Simulation summary

| formula | space group | method | R(450 nm) [%] | R(550 nm) [%] | R(633 nm) [%] | R(650 nm) [%] |
|---|---|---|---|---|---|---|
| Ba3InTe2O9 | P-3m1 | r2SCAN | 12 | 22 | 19 | 19 |
| tetragonal Mg3Sb | I4/mmm | r2SCAN | 59 | 63 | 62 | 61 |
| tetragonal HfNb2Te2 | I4/mmm | r²SCAN+rVV10 | 47 | 45 | 41 | 41 |
| tetragonal SrScHfPt2 | I-4m2 | r2SCAN | 37 | 46 | 42 | 42 |
| monoclinic BaPtAuSb2 | P21/m | r²SCAN+rVV10 | 45 | 43 | 44 | 45 |
| Cu5ZnGe | Cmmm | r2SCAN | 53 | 66 | 77 | 78 |
| trigonal EuCd2Sb2 | P-3m1 | r²SCAN+rVV10 | 47 | 45 | 41 | 40 |
| tetragonal BaPtSb | I41md | r²SCAN+rVV10 | 30 | 40 | 43 | 46 |